* HfZr (R-3m, No. 166): PBE cell length a 3.187 Å, unit-cell parameter c 15.62 Å, mass density 9.776 g/cc, mean NN distance 3.187 Å, minimum nearest-neighbour distance for Zr 3.187 Å
* TiPb2S6 (P-3m1, No. 164), (0001)-plane biaxial strain: +0.75%: PBE+D3(BJ) cell length a 3.711 Å, unit-cell parameter c 16.68 Å, mass density 5.463 g/cc, mean NN distance 2.607 Å, d_min(Pb–first shell) 2.664 Å, longest Pb bond length in the first coordination shell 2.669 Å
* TiTa (Cmmm, No. 65), (001)-plane biaxial strain: +1%: PBEsol cell length a 3.261 Å, unit cell dimension b 4.638 Å, unit-cell parameter c 4.533 Å, mass density 11.09 g/cc, mean NN distance 2.792 Å, d_min(Ti–first shell) 2.792 Å
* CoCuSn2 (P-3m1, No. 164), (11-20)-plane biaxial strain: -2.4%: PBEsol cell length a 3.929 Å, unit-cell parameter c 4.922 Å, mass density 8.866 g/cc, mean NN distance 2.505 Å, d_min(Cu–first shell) 2.461 Å, longest Cu bond length in the first coordination shell 2.660 Å